DFT results

According to r²SCAN+rVV10, the reaction Zn-O + CH3OH → Zn-OCH3 + H-O of one molecule with one Zn-O bond in vitreous Zn2SiO4 (at one 2.11 Å bond picked as typical, with the attacked Zn bonded to 4 O, and the leaving O to 1 Si and 3 Zn at angles of 83°, 85° and 125° to the bond, with the molecule beside it, before it reacts) (remark: a learned potential made the glass; other bonds change too) has a Bader charge on Zn at the site of attack of 1.41 e, a Bader charge on the leaving O atom of -1.50 e, a QTAIM charge of the molecule's O atom of -1.24 e and an AIM charge on the hydrogen atom being transferred of 0.67 e.